Cs2ZrI6 [Fm-3m], +0.8% biaxial strain in the (001) plane
functional: DFT (PBEsol)
lowest optical phonon at the zone centre (negative if imaginary): 11.01 cm⁻¹
mean electronic relative permittivity: 4.741
long-wavelength refractive index (mean over directions): 2.177

Al₂NP [P3m1]
functional: PBE+D3
lowest optical phonon at the zone centre (negative if imaginary): 147.8 cm⁻¹

ZrTiO4 [P-4m2], at 6 GPa
functional: PET-MAD-S 1.6 (machine-learned potential)
lowest optical phonon at the zone centre (negative if imaginary): -157.3 cm⁻¹

ZrS₂ [Pca2₁], +0.75% strain applied along the [100] axis
functional: DFT (PBEsol)
lowest optical phonon at the zone centre (negative if imaginary): 85.34 cm⁻¹